Compound, Symmetry, Case, Theory, Remark, CBM depth below vacuum [eV]
BaPbF6, R-3, "(11-20) surface, 3.7 Å film", mBEEF, -, 5.49
Sc2Zr2O7, C2/m, "(010) surface, 4.4 Å film", DFT (PBEsol), -, 2.56
CsBr, P63/mmc, "(11-20) surface, 12.4 Å film", r2SCAN meta-GGA, -, 0.98
Bi2O2S, "Pnnm, orthorhombic", "(001) surface, film thickness 5.7 Å", HISS, -, 4.46
full-Heusler Ba2AuSb, -, "(110) surface, film thickness 11.5 Å", DFT (PBEsol), -, 2.62
SrNiO3, Pnma, "(001) surface, 5.3 Å film", DFT (PBEsol), -, 5.09
YO2, C2/m, "(010) surface, 7.4 Å film", DFT (PBEsol), -, 1.36
BaSr3Sb2O, "I4mm, tetragonal", "(100) surface, film thickness 5.0 Å", DFT (PBEsol), -, 1.64
Sb2SeTe2, "P21/m, monoclinic", "freestanding sheet, 2 monolayers", rVV10, -, 4.78
Mg2ZnO3, "Cmc21, orthorhombic", "(100) surface, film thickness 14.7 Å", TASK, -, 0.90
AuSbS2, "P-1, triclinic", "(100) surface, film thickness 10.7 Å", MGGAC, -, 4.19
InGa3Se4, -, freestanding sheet, DFT-LDA, doubtful, 4.30
SbAlTe3, P-1, "(100) surface, 8.1 Å film", HSE06 hybrid DFT, -, 3.95
Pb4SnSeTe4, "R-3m, rhombohedral", "(11-20) surface, film thickness 4.5 Å", optB88-vdW, -, 3.60
HfZrS2Se2, "Cm, monoclinic", "freestanding sheet, 2 monolayers", sX-LDA, doubtful, 5.34
WMoSTe3, "P21/m, monoclinic", "freestanding sheet, 1 monolayer", TPSS, doubtful, 4.01
HfSn2S6, "C2/m, monoclinic", "freestanding sheet, 2 monolayers", DFT-LDA, -, 5.93
Rb2PdO2, "Cmc21, orthorhombic", "(010) surface, film thickness 11.2 Å", r2SCAN meta-GGA, -, 1.30
InAlSe2, P-1, "(110) surface, 14.1 Å film", vdW-DF3-opt1, -, 4.14
ScAgSe2, P-3m1, "(10-10) surface, 16.7 Å film", HSE06 hybrid DFT, -, 4.21
SrTaF7, P21/m, "(010) surface, 3.6 Å film", HSE06 hybrid DFT, -, 2.14
In3GaTe3Se, -, freestanding sheet, r2SCAN meta-GGA, doubtful, 4.38
Sr2Zr3O8, "C2/m, monoclinic", "(110) surface, film thickness 16.9 Å", DFT (PBEsol), -, 1.94
K2CuVS4, "Fddd, orthorhombic", "(100) surface, film thickness 5.3 Å", HSE06 hybrid DFT, -, 3.12